Calculated properties

baddeleyite (ZrO$_{2}$), Pd atom occupying a Zr lattice site, charge +1, spin 1/2, about C1 symmetry, nucleus: Zr with 7 O at 2.05 to 2.36 Å, 2.36 Å from the atom with the most spin by hybrid DFT (HSE06) (remark: hardly checked against measurements for such a metal; a lower, rearranged state exists; the isotropic part is numerically unsure by about 3 MHz; the isotropic part lacks core polarization) -> smallest-magnitude principal value of the ⁹¹Zr hyperfine tensor 6.32 MHz, intermediate-magnitude principal value of the ⁹¹Zr hyperfine tensor 6.83 MHz, zirconium-91 principal hyperfine coupling (largest in magnitude) 7.77 MHz
HfZrO4 in Pc, Al on Zr's site next to interstitial H, polar orthorhombic phase, Hf and Zr in alternate (001) planes, charge -1, spin 1/2, about C1 symmetry, nucleus: Zr with 7 O at 2.06 to 2.28 Å, 3.47 Å from the atom with the most spin by hybrid DFT (HSE06) (remark: hardly checked against measurements for such a metal; this charge is never the stable one; much of the isotropic part may be the PAW potential's error; the isotropic part is numerically unsure by about 3 MHz; the orbital term is left out, and may be large; the isotropic part lacks core polarization) -> smallest-magnitude principal value of the ⁹¹Zr hyperfine tensor 6.23 MHz, intermediate-magnitude principal value of the ⁹¹Zr hyperfine tensor 10.7 MHz, zirconium-91 principal hyperfine coupling (largest in magnitude) 12.5 MHz
wurtzite AlN, Si atom occupying an Al lattice site paired with a Zr atom occupying an Al lattice site, charge 0, spin 1, about C1 symmetry, nucleus: Zr with 5 N at 2.12 to 2.67 Å, part of the defect and with the most spin by hybrid DFT (HSE06) (remark: hardly checked against measurements for such a metal; much of the isotropic part may be the PAW potential's error; the isotropic part is numerically unsure by about 3 MHz; the orbital term is left out, and may be large; the isotropic part lacks core polarization) -> smallest-magnitude principal value of the ⁹¹Zr hyperfine tensor 53.4 MHz, intermediate-magnitude principal value of the ⁹¹Zr hyperfine tensor 70.4 MHz, zirconium-91 principal hyperfine coupling (largest in magnitude) 73.9 MHz